Computed values

Calculations on the (001) surface of TiTaMo4 (P4/mmm) with r2SCAN yield a γ_surf of 2.86 J/m². With r2SCAN, we obtain for Mo5TcGe6Si6 (P2/c) a ρ of 7.72 g/cm³, an energy above the convex hull of competing phases of 60 meV atom⁻¹, a cohesive energy (E_coh) of 5.03 eV/atom and a total DOS at the Fermi energy of 0.22 per eV per atom. With r2SCAN, we obtain for the (2-1-11) surface of Hf3AsN3 (P-31m) a workfunction of 4.97 eV. Calculations on silver scandium hafnium selenide (AgScHfSe4) (Pm) with HSE06 yield a total magnetic moment per atom of 0.00 μB/atom. With r2SCAN, we obtain for the (01-15) surface of Co3Al4 (R-3m) a workfunction of 4.43 eV. With PBEsol against the same structure, we obtain for Sc2Ni intermetallic (Fd-3m) (compare: structure) a relative energy ΔE_PBEsol referenced to the lower-energy structure reported for the trial of 10 meV atom⁻¹. Calculations on the (110) face of manganese titanium oxide (Mn2TiO6) (P42/mnm) (on: anion) with r2SCAN+U yield a H adsorption energy at an anion site of -2.64 eV. With r2SCAN, we obtain for calcium tin selenide (Ca2SnSe3) (C2/m) a ρ of 4.49 g/cm³, an energy above the convex hull of competing phases of 50 meV atom⁻¹ and a cohesive energy (E_coh) of 4.15 eV/atom. Calculations on LiTeOF5 (P-1) with r2SCAN yield a heat of formation of -2.20 eV/atom. Calculations on the (013) face of hafnium cobalt phosphide (HfCoP) (Pnma) (spin-paired calculation) with r2SCAN+rVV10 yield a γ_surf of 2.54 J/m². With HSE06, we obtain for Pb4B6O13 (I-43m) an average volume per atom of 11.8 Å3/atom. Calculations on the (010) surface of NaNi17CuIn36Sn5 (P1) with r2SCAN (remark: on the NaIn3 side of (010), C next to Ni, O to In and Na) yield a kinetic barrier to dissociation of surface-bound CO2 with the r2SCAN meta-GGA of 0.72 eV, a CO2 dissociation barrier starting from the gas-phase molecule at the r2SCAN level of 0.21 eV, a r2SCAN dissociative adsorption energy of CO2 (adjacent fragments) of -0.67 eV and a r2SCAN transition-state energy for CO2 dissociation of 0.21 eV.